Computed values

Compound; Space group; System; Theory; Result
Sn₂Si₄C₅Ge; P3m1, no. 156; -; r2SCAN; volume 14 Å³ per atom
ZrTiSi2; Pmmm; at 12 GPa; LDA (VWN); calculated band gap 0.0 eV